Calculated properties

Crystal	Space group	Functional	Remark	Heat of formation [eV atom⁻¹]
Y2ScAl2In3N8	Cmm2	DFT (PBE)	-	-0.7
VHfO<sub>4</sub>	Pc	AM05	doubtful: it includes the strain energy of another functional's geometry	-2.8
SnGe<sub>2</sub>Se<sub>2</sub>Te	P3m1	PET-OMAD-S (machine-learned potential)	-	-0.2
Sc2GaPO7	Cm	SevenNet-0 (machine-learned potential)	-	-2.8